Calculated properties

compound & symmetry & case & method & electron affinity (EA) [eV] \\
\hline
MgCdZnO$_{3}$ (100) & Imm2 & 10.0 Å film & LDA & 5.00 \\